Calculated properties

DFT-r2SCAN run on InPt9Ni2 (P4/mmm) finished: average atomic basin volume of nickel from Bader analysis = 9.9 Å3, average atomic basin volume of platinum from Bader analysis = 16.3 Å3, average atomic basin volume of indium from Bader analysis = 12.5 Å3
DFT-r2SCAN run on PdLa5Ge2 (Pbam) finished: average atomic basin volume of lanthanum from Bader analysis = 26.3 Å3, average atomic basin volume of palladium from Bader analysis = 34.0 Å3, average atomic basin volume of germanium from Bader analysis = 36.1 Å3
DFT-r2SCAN run on CuIrHf2 (Fm-3m) finished: average atomic basin volume of hafnium from Bader analysis = 13.4 Å3, average atomic basin volume of iridium from Bader analysis = 26.0 Å3, average atomic basin volume of copper from Bader analysis = 15.7 Å3
DFT-r2SCAN run on Sc4GaBiN (Cmcm) finished: average atomic basin volume of scandium from Bader analysis = 12.2 Å3, average atomic basin volume of gallium from Bader analysis = 36.3 Å3, average atomic basin volume of bismuth from Bader analysis = 40.2 Å3, average atomic basin volume of nitrogen from Bader analysis = 14.1 Å3
DFT-r2SCAN run on AuSc2N (Cmcm) finished: average atomic basin volume of scandium from Bader analysis = 10.4 Å3, average atomic basin volume of gold from Bader analysis = 26.4 Å3, average atomic basin volume of nitrogen from Bader analysis = 14.8 Å3
DFT-r2SCAN run on CoAuSe2 (R-3m) finished: average atomic basin volume of cobalt from Bader analysis = 10.2 Å3, average atomic basin volume of gold from Bader analysis = 26.6 Å3, average atomic basin volume of selenium from Bader analysis = 21.0 Å3
DFT-r2SCAN run on Ta3CaBa4O12 (Im-3m) finished: average atomic basin volume of barium from Bader analysis = 22.2 Å3, average atomic basin volume of calcium from Bader analysis = 10.3 Å3, average atomic basin volume of tantalum from Bader analysis = 9.4 Å3, average atomic basin volume of oxygen from Bader analysis = 13.4 Å3
DFT-r2SCAN run on TcSr3H7 (P63/mmc) finished: average atomic basin volume of strontium from Bader analysis = 19.9 Å3, average atomic basin volume of technetium from Bader analysis = 17.9 Å3, average atomic basin volume of hydrogen from Bader analysis = 12.3 Å3
r2SCAN+rVV10 run on C16H17CuNO4S (P-1) finished: average atomic basin volume of nitrogen from Bader analysis = 12.6 Å3, average atomic basin volume of hydrogen from Bader analysis = 6.6 Å3, average atomic basin volume of copper from Bader analysis = 9.2 Å3, average atomic basin volume of carbon from Bader analysis = 10.1 Å3, average atomic basin volume of oxygen from Bader analysis = 15.3 Å3, average atomic basin volume of sulfur from Bader analysis = 25.7 Å3
DFT-r2SCAN run on CrLa4OSe6 (Pmn21) finished: average atomic basin volume of lanthanum from Bader analysis = 21.0 Å3, average atomic basin volume of chromium from Bader analysis = 12.9 Å3, average atomic basin volume of oxygen from Bader analysis = 13.8 Å3, average atomic basin volume of selenium from Bader analysis = 30.7 Å3
DFT-r2SCAN run on Pd2Mg3Sr (P6/mmm) finished: average atomic basin volume of strontium from Bader analysis = 21.8 Å3, average atomic basin volume of magnesium from Bader analysis = 9.7 Å3, average atomic basin volume of palladium from Bader analysis = 40.5 Å3
DFT-r2SCAN run on MgNb4Ir5 (P4/mmm) finished: average atomic basin volume of magnesium from Bader analysis = 5.0 Å3, average atomic basin volume of niobium from Bader analysis = 12.5 Å3, average atomic basin volume of iridium from Bader analysis = 20.4 Å3
DFT-r2SCAN run on RaNa2Si2O6 (P21) finished: average atomic basin volume of sodium from Bader analysis = 8.8 Å3, average atomic basin volume of radium from Bader analysis = 29.0 Å3, average atomic basin volume of silicon from Bader analysis = 2.8 Å3, average atomic basin volume of oxygen from Bader analysis = 17.9 Å3
DFT-r2SCAN run on BiGaSnO5 (C2/c) finished: average atomic basin volume of bismuth from Bader analysis = 18.2 Å3, average atomic basin volume of gallium from Bader analysis = 8.8 Å3, average atomic basin volume of tin from Bader analysis = 9.8 Å3, average atomic basin volume of oxygen from Bader analysis = 13.9 Å3
DFT-r2SCAN run on CuZr2Sc (I4/mmm) finished: average atomic basin volume of scandium from Bader analysis = 12.5 Å3, average atomic basin volume of zirconium from Bader analysis = 23.4 Å3, average atomic basin volume of copper from Bader analysis = 21.5 Å3
DFT-r2SCAN run on Ti5GeSb2 (I4/mcm) finished: average atomic basin volume of titanium from Bader analysis = 12.5 Å3, average atomic basin volume of germanium from Bader analysis = 21.0 Å3, average atomic basin volume of antimony from Bader analysis = 28.4 Å3
DFT-r2SCAN run on AgCu3 (C2/m) finished: average atomic basin volume of copper from Bader analysis = 12.2 Å3, average atomic basin volume of silver from Bader analysis = 15.5 Å3
DFT-r2SCAN run on Ca5Ge2Bi (I4/mcm) finished: average atomic basin volume of calcium from Bader analysis = 16.6 Å3, average atomic basin volume of germanium from Bader analysis = 40.2 Å3, average atomic basin volume of bismuth from Bader analysis = 59.3 Å3
DFT-r2SCAN run on Al4PdCa (Cmcm) finished: average atomic basin volume of calcium from Bader analysis = 13.6 Å3, average atomic basin volume of palladium from Bader analysis = 33.0 Å3, average atomic basin volume of aluminum from Bader analysis = 16.4 Å3
DFT-r2SCAN run on W2Tl3NaO8 (P-3m1) finished: average atomic basin volume of sodium from Bader analysis = 8.7 Å3, average atomic basin volume of thallium from Bader analysis = 28.0 Å3, average atomic basin volume of tungsten from Bader analysis = 11.3 Å3, average atomic basin volume of oxygen from Bader analysis = 17.0 Å3
DFT-r2SCAN run on Pd9Ca2As3 (C2/c) finished: average atomic basin volume of calcium from Bader analysis = 12.7 Å3, average atomic basin volume of palladium from Bader analysis = 17.9 Å3, average atomic basin volume of arsenic from Bader analysis = 16.3 Å3
r2SCAN+rVV10 run on Th3LaAs4 (Cmmm) finished: average atomic basin volume of lanthanum from Bader analysis = 22.5 Å3, average atomic basin volume of thorium from Bader analysis = 23.8 Å3, average atomic basin volume of arsenic from Bader analysis = 31.3 Å3
DFT-r2SCAN run on Al3Au6Sr2 (R-3c) finished: average atomic basin volume of strontium from Bader analysis = 18.1 Å3, average atomic basin volume of gold from Bader analysis = 27.3 Å3, average atomic basin volume of aluminum from Bader analysis = 8.8 Å3
r2SCAN+U run on BaCo2(PO4)2 (R-3) finished: average atomic basin volume of barium from Bader analysis = 24.3 Å3, average atomic basin volume of cobalt from Bader analysis = 8.7 Å3, average atomic basin volume of phosphorus from Bader analysis = 2.8 Å3, average atomic basin volume of oxygen from Bader analysis = 13.9 Å3
r2SCAN+rVV10 run on Cs2SeBr6 (Fm-3m) finished: average atomic basin volume of cesium from Bader analysis = 36.4 Å3, average atomic basin volume of selenium from Bader analysis = 15.8 Å3, average atomic basin volume of bromine from Bader analysis = 35.9 Å3
DFT-r2SCAN run on Sn2Cu (I4/mcm) finished: average atomic basin volume of copper from Bader analysis = 14.7 Å3, average atomic basin volume of tin from Bader analysis = 23.8 Å3
r2SCAN+rVV10 run on C10H7Br2NO2 (P-1) finished: average atomic basin volume of carbon from Bader analysis = 9.2 Å3, average atomic basin volume of hydrogen from Bader analysis = 6.2 Å3, average atomic basin volume of oxygen from Bader analysis = 16.0 Å3, average atomic basin volume of nitrogen from Bader analysis = 14.2 Å3, average atomic basin volume of bromine from Bader analysis = 34.1 Å3
DFT-r2SCAN run on GaAuRh2 (P4/mmm) finished: average atomic basin volume of rhodium from Bader analysis = 15.4 Å3, average atomic basin volume of gold from Bader analysis = 17.6 Å3, average atomic basin volume of gallium from Bader analysis = 10.2 Å3
r2SCAN+U run on PuBe2TlF8 (P-1) finished: average atomic basin volume of thallium from Bader analysis = 31.2 Å3, average atomic basin volume of beryllium from Bader analysis = 1.3 Å3, average atomic basin volume of plutonium from Bader analysis = 18.0 Å3, average atomic basin volume of fluorine from Bader analysis = 15.2 Å3
DFT-r2SCAN run on Eu6RuO12 (R-3) finished: average atomic basin volume of europium from Bader analysis = 15.0 Å3, average atomic basin volume of ruthenium from Bader analysis = 10.1 Å3, average atomic basin volume of oxygen from Bader analysis = 13.9 Å3
DFT-r2SCAN run on Pd2Ni2Ti2ZrAs4 (Pm) finished: average atomic basin volume of zirconium from Bader analysis = 13.4 Å3, average atomic basin volume of titanium from Bader analysis = 10.6 Å3, average atomic basin volume of nickel from Bader analysis = 12.9 Å3, average atomic basin volume of palladium from Bader analysis = 17.8 Å3, average atomic basin volume of arsenic from Bader analysis = 20.5 Å3
DFT-r2SCAN run on Sr6Al7O16F (I-42d) finished: average atomic basin volume of strontium from Bader analysis = 17.8 Å3, average atomic basin volume of aluminum from Bader analysis = 3.6 Å3, average atomic basin volume of oxygen from Bader analysis = 18.6 Å3, average atomic basin volume of fluorine from Bader analysis = 19.4 Å3